CaBiAsO6 in P312, biaxially strained by +1% in the (11-20) plane, cell otherwise fixed by r²SCAN → elastic strain energy 1.867 meV atom⁻¹, mean in-plane stress σ∥ (positive = tensile) 2.232 GPa
t-elemental selenium, -2% (10-10) biaxial strain by PET-OMat-S+D3(BJ) (machine-learned potential) → elastic strain energy 2.581 meV atom⁻¹, mean in-plane stress σ∥ (positive = tensile) -0.850 GPa
TaNbO2Br4I2 in Cm, -0.8% uniaxial strain along [001] by r2SCAN+D3(BJ) → elastic strain energy 0.087 meV atom⁻¹, uniaxial stress (tension positive) -0.128 GPa
Sc3AlN4 in Cmmm, -1% biaxial strain in the (001) plane by PET-OMat-S (machine-learned potential) → elastic strain energy 3.175 meV atom⁻¹, mean in-plane stress σ∥ (positive = tensile) -4.733 GPa
Ti2Pd2GeSi in R3m, +2.4% biaxial strain in the (0001) plane, other dimensions held by PET-OMat-S (machine-learned potential) → elastic strain energy 19.35 meV atom⁻¹, mean in-plane stress σ∥ (positive = tensile) 6.927 GPa
CuIn3Sb2Te2 in P-4m2, uniaxial [100] strain of -3%, laterally clamped by PET-OMAD-S (machine-learned potential) → elastic strain energy 7.114 meV atom⁻¹, uniaxial stress (tension positive) -2.395 GPa
zinc orthosilicate phase III, strained +4.5% in shear between [001] and [010] by r²SCAN → elastic strain energy 3.321 meV atom⁻¹, shearing stress 1.912 GPa
NiCuSn4 in P4/mmm, strained +1.2% in shear between [110] and [001] by SevenNet-0 (machine-learned potential) → elastic strain energy 0.098 meV atom⁻¹, shearing stress 0.117 GPa
8H-carborundum, -0.5% (0001) biaxial strain by PET-OMat-S (machine-learned potential) → elastic strain energy 0.949 meV atom⁻¹, mean in-plane stress σ∥ (positive = tensile) -2.932 GPa
Sc6AlN7 in Immm, +0.8% (001) biaxial strain by r2SCAN+rVV10 → elastic strain energy 2.209 meV atom⁻¹, mean in-plane stress σ∥ (positive = tensile) 4.006 GPa
SrMgAl4 in P6/mmm, +2% uniaxial strain along [11-20], other dimensions held by rVV10 (remark: doubtful: the k-mesh, or the interpolation on it, may be too coarse) → elastic strain energy 1.986 meV atom⁻¹, uniaxial stress (tension positive) 1.615 GPa
Pt3Cd in Pm-3m, +1.6% biaxial strain in the (001) plane by PET-MAD-S 1.6 (machine-learned potential) → elastic strain energy 3.516 meV atom⁻¹, mean in-plane stress σ∥ (positive = tensile) 2.122 GPa
barium fluosilicate in Fm-3m, biaxially strained by +4.5% in the (001) plane, cell otherwise fixed by r2SCAN+D3(BJ) → elastic strain energy 26.68 meV atom⁻¹, mean in-plane stress σ∥ (positive = tensile) 4.098 GPa
zinc-blende MgSe in F-43m, +1.2% biaxial strain in the (001) plane by WC → elastic strain energy 1.029 meV atom⁻¹, mean in-plane stress σ∥ (positive = tensile) 0.500 GPa
ZnTlAlSe3Te in P1, -1.5% biaxial strain in the (001) plane by r²SCAN → elastic strain energy 2.486 meV atom⁻¹, mean in-plane stress σ∥ (positive = tensile) -0.970 GPa
YSc3O8 in Cm, +1.6% biaxial strain in the (010) plane, other dimensions held by SevenNet-l3i5 (machine-learned potential) → elastic strain energy 6.135 meV atom⁻¹, mean in-plane stress σ∥ (positive = tensile) 5.215 GPa
CsHF in C2/m, ε_[100] = +1.5%, uniaxial by PBEsol → elastic strain energy 0.568 meV atom⁻¹, uniaxial stress (tension positive) 0.511 GPa
Na2LiTlI4 in Cmmm, -1% (010) biaxial strain by PBEsol → elastic strain energy 0.989 meV atom⁻¹, mean in-plane stress σ∥ (positive = tensile) -0.459 GPa
InAl2P3 in I-4m2, biaxially strained by +2% in the (001) plane, cell otherwise fixed by PET-OMat-S (machine-learned potential) → elastic strain energy 9.053 meV atom⁻¹, mean in-plane stress σ∥ (positive = tensile) 3.087 GPa
Be2PN3 in Cmc21, ε_[001] = +1.5%, uniaxial by PBEsol → elastic strain energy 2.908 meV atom⁻¹, uniaxial stress (tension positive) 7.910 GPa
GaAlB2N4 in Pm, biaxially strained by +3% in the (010) plane, cell otherwise fixed by LAK → elastic strain energy 30.37 meV atom⁻¹, mean in-plane stress σ∥ (positive = tensile) 19.28 GPa
chalcopyrite zinc tin nitride in I-42d, +1% (001) biaxial strain by r2SCAN+D3(BJ) → elastic strain energy 1.378 meV atom⁻¹, mean in-plane stress σ∥ (positive = tensile) 1.636 GPa
ε-indium(II) selenide in P-6m2, uniaxial [11-20] strain of +1.5%, laterally clamped by rVV10 → elastic strain energy 1.258 meV atom⁻¹, uniaxial stress (tension positive) 0.864 GPa
BaAlGaB2O7 in R3, uniaxial [11-20] strain of +2.4%, laterally clamped by PBEsol → elastic strain energy 4.524 meV atom⁻¹, uniaxial stress (tension positive) 3.970 GPa
MgSc2GeO6 in P-3m1, -0.8% (0001) biaxial strain by r²SCAN → elastic strain energy 1.003 meV atom⁻¹, mean in-plane stress σ∥ (positive = tensile) -1.719 GPa
diindium trioxide in Pbcn, ε_[010] = -0.75%, uniaxial by CHGNet 0.3.0 (machine-learned potential) → elastic strain energy 0.321 meV atom⁻¹, uniaxial stress (tension positive) -1.037 GPa
zinc silicon nitride in P3m1, ε_[11-20] = +1.5%, uniaxial by MACE-MPA-0 (machine-learned potential) → elastic strain energy 1.782 meV atom⁻¹, uniaxial stress (tension positive) 3.463 GPa
L12 Pd3Sn, -1.5% (111) biaxial strain by PET-OMAD-S (machine-learned potential) → elastic strain energy 6.657 meV atom⁻¹, mean in-plane stress σ∥ (positive = tensile) -4.676 GPa
barium metaantimonate in P4/mmm, +1% (001) biaxial strain by PET-OMAD-S (machine-learned potential) → elastic strain energy 2.672 meV atom⁻¹, mean in-plane stress σ∥ (positive = tensile) 2.940 GPa
sanmartinite (zinc tungsten oxide), ε_[001] = -1.2%, uniaxial by SevenNet-0 (machine-learned potential) → elastic strain energy 0.843 meV atom⁻¹, uniaxial stress (tension positive) -1.957 GPa
Ag2ZrCl6 in R-3, +2% biaxial strain in the (0001) plane by r2SCAN+rVV10 → elastic strain energy 2.240 meV atom⁻¹, mean in-plane stress σ∥ (positive = tensile) 0.726 GPa
Mn2NiPt9 in P-3m1, biaxially strained by +2.4% in the (0001) plane, cell otherwise fixed by HSE06 (remark: doubtful) → elastic strain energy 23.91 meV atom⁻¹, mean in-plane stress σ∥ (positive = tensile) 10.05 GPa